Computed values

crystal  space group  theory  result  measured
ordered ZnSnSb0.5As1.5  C2, monoclinic  r2SCAN+rVV10  density 5.62 g/cm³; energy above competing phases 14 meV/atom; cohesive energy 2.98 eV/atom  -
CuGaTeSe  Pmm2, orthorhombic  DFT (r2SCAN)  density 5.76 g/cm³; energy above competing phases 34 meV/atom; cohesive energy 3.31 eV/atom  -
Bi2NiO6  P42/mnm, tetragonal  r2SCAN+U  density 8.38 g/cm³; energy above competing phases 13 meV/atom  -
Sc3InS6  R3  DFT (r2SCAN)  density 3.42 g/cm³; energy above competing phases 44 meV/atom; cohesive energy 5.00 eV/atom  -
Ba3In2P4  C2/c, monoclinic  r2SCAN+rVV10  density 4.72 g/cm³; energy above competing phases -24 meV/atom; cohesive energy 3.93 eV/atom  -
LaAgSi2  Cmcm, orthorhombic  DFT (r2SCAN)  density 6.13 g/cm³; energy above competing phases -4 meV/atom; states at Fermi level 0.26 per eV per atom  -
Zr6CoAl2  P-62m, hexagonal  DFT (r2SCAN)  density 6.04 g/cm³; energy above competing phases 10 meV/atom; cohesive energy 5.44 eV/atom; states at Fermi level 0.99 per eV per atom  density 6.08 g/cm³ (β1-K2UF6 type, X-ray density, X-ray powder diffraction)
Sc3TaN4  Pm-3m, cubic  DFT (r2SCAN)  density 7.04 g/cm³; energy above competing phases 56 meV/atom; cohesive energy 6.87 eV/atom; states at Fermi level 0.20 per eV per atom  -